Computed values

NaAc$_2$WO$_6$ (space group R$\bar{3}$, no. 148) | r²SCAN+U | calculated lowest direct bandgap 1.89 eV | calculated E$_{gap}$ with SO coupling 1.75 eV